Calculated properties

compound  space group  system  method  reciprocal of the direction-averaged inverse hole effective mass [m₀]
triclinic C10H22MgN4O16P4  P-1  at 2 GPa  r²SCAN+D3(BJ)  3.379
orthorhombic Br3F  Cmc2_1  at 6 GPa  r²SCAN+D3(BJ)  1.296
hemusite (Cu6MoS8Sn)  -  +5.4% shear strain between [110] and [001]  LDA  0.569
triclinic C6H14P4O4Te2  P-1  +2.4% biaxial strain in the (001) plane  r²SCAN+D3(BJ)  2.556